First-principles data

| Compound | Functional | Remark | Thermochemical threshold at 0 K [eV] |
|---|---|---|---|
| polar dissociation of an isolated AlCl₃(PH₃) molecule to AlCl₃⁻ and PH₃⁺ by electron impact | r2SCAN-D4//ωB97X-D3(BJ) | not checked against measurements | 9.02 |
| gas-phase dissociative ionization e⁻ + InF3(PMe3) → InF2(PMe3)⁺ + F + 2 e⁻ | B2GP-PLYP-D3(BJ)//ωB97X-D3(BJ) | not checked against measurements | 11.39 |